Calculated properties

rev-vdW-DF2 predicts that the (100) surface of SrRhGa3 [I4mm] (6.5 Å film) has a work function of 3.77 eV.
mBEEF predicts that Sb substituting for Se (site 2 of 2) in Zn8S3Se2Te3 [Pm] (1 in 4) (remark: doubtful) has a total magnetization of the cell of 0.334 μB and a largest local magnetic moment (spin contribution) of 0.079 μB.
vdW-DF3-opt2 gives a strontium-for-barium substitution in BaRhCu₂ [R3m, rhombohedral] (1-in-8 replacement) an electronic DOS in a window of about ±0.4 eV centered on the Fermi energy of 0.579 states/eV per atom.
PBEsol predicts that a mercury-for-aluminum substitution in Mg₄AlSn [P4/mmm, tetragonal] (1-in-4 replacement) has an electronic DOS in a window of about ±0.4 eV centered on the Fermi energy of 0.335 states/eV per atom.